First-principles data

Rb$_{2}$TiTeO$_{6}$ (R3) / DFT (r2SCAN) / vib. free energy (50 K) 62 meV atom⁻¹ / vib. free energy (100 K) 60 meV atom⁻¹ / vib. free energy (200 K) 48 meV atom⁻¹ / vib. free energy (298 K) 28 meV atom⁻¹ / vib. free energy (600 K) -69 meV atom⁻¹ / vib. free energy (1000 K) -253 meV atom⁻¹
BaGeAs2 (I-42d) / r²SCAN+rVV10 / vib. free energy (50 K) 24 meV atom⁻¹ / vib. free energy (100 K) 18 meV atom⁻¹ / vib. free energy (200 K) -8 meV atom⁻¹ / vib. free energy (298 K) -45 meV atom⁻¹ / vib. free energy (600 K) -202 meV atom⁻¹ / vib. free energy (1000 K) -470 meV atom⁻¹
Sr$_{3}$Te$_{2}$Se (Immm) / r²SCAN+rVV10 / vib. free energy (50 K) 18 meV atom⁻¹ / vib. free energy (100 K) 12 meV atom⁻¹ / vib. free energy (200 K) -17 meV atom⁻¹ / vib. free energy (298 K) -57 meV atom⁻¹ / vib. free energy (600 K) -224 meV atom⁻¹ / vib. free energy (1000 K) -506 meV atom⁻¹
Ho$_{2}$Zn(SO$_{4}$)$_{2}$(TeO$_{3}$)$_{2}$ (P-1) / DFT (r2SCAN) / vib. free energy (50 K) 79 meV atom⁻¹ / vib. free energy (100 K) 77 meV atom⁻¹ / vib. free energy (200 K) 66 meV atom⁻¹ / vib. free energy (298 K) 49 meV atom⁻¹ / vib. free energy (600 K) -39 meV atom⁻¹ / vib. free energy (1000 K) -207 meV atom⁻¹